Calculated properties

compound	symmetry	system	functional	remark	result
monoclinic CaHfGeO5	C2/c, no. 15	-	r2SCAN	-	density 5.81 g/cm³; energy above the convex hull of competing phases 0 meV atom⁻¹; atomization energy per atom 6.33 eV per atom
β-domeykite (Cu3As)	P63cm, no. 185	(10-11) surface	r²SCAN+rVV10	perhaps lowered by a distortion	E_surf 0.96 J/m2